First-principles data

[PBE0-D3(BJ)//ωB97X-D3(BJ)] gaseous GeH3(iBu), name: isobutylgermane (remark: not checked against measurements): vertical ionization potential = 10.07 eV, adiabatic ionisation potential (AIP) = 9.09 eV
[optB88-vdW//rev-vdW-DF2] surface-bound SiHOH on (10-11)-oriented hexagonal MoSi2 with silicon termination (remark: the same calculation in rev-vdW-DF2 missed its lab check): E_form (ref. H2O(g), SiH4(g), H2(g)) = -1.69 eV